Simulation summary

| Crystal | Case | Functional | Remark | Result |
|---|---|---|---|---|
| PCl3/H(1 ML, fcc)/Ru(0001) | molecular adsorption, coverage 0.99 nm⁻² | rev-vdW-DF2 | - | shortest bond from adsorbate P to surface Ru 2.28 Å |
| PF3 adsorbed at the Ru/Si-terminated (110) face of CsCl-type RuSi | - | rev-vdW-DF2 | - | shortest bond from adsorbate P to surface Ru 2.21 Å; F-P bond length within the adsorbate 1.58 Å |
| PH3 on the bare RuAl(110) surface | molecular adsorption, coverage 1.00 nm⁻² | RPBE | at best metastable, as a reacted form is lower in r2SCAN+rVV10 | shortest bond from adsorbate P to surface Ru 2.31 Å |